SiO₂ in a low-density amorphous state, one Ne atom, single-cell bottleneck in a ring containing 8 silicon and 8 oxygen atoms, center-to-nearest-atom distance 2.29 Å in the pristine glass, closest approach 2.51 Å between Ne and O, evaluated at the transition state by r²SCAN+rVV10 (remark: the glass is a bond-switching model) => Bader charge on Ne -0.02 e, largest atomic displacement u_max (glass atoms only) 0.22 Å, distortion energy of the glass matrix 0.08 eV
porous carbon-doped oxide (SiCOH) with a methyl-to-silicon ratio of 2:3 (Si₂₇C₁₈O₄₅H₅₄ supercell), one Ne atom, at the top of the barrier in one periodic cell's bottleneck, closest contact 2.93 Å between Ne of the gas and H of the glass, opening centred 2.93 Å from the nearest atom of the undisturbed structure by r²SCAN+rVV10 (remark: the glass is a bond-switching model; what the saddle joins is unconfirmed; a lower path may be missing) => Bader charge on Ne 0.00 e, largest atomic displacement u_max (glass atoms only) 0.02 Å, distortion energy of the glass matrix 0.00 eV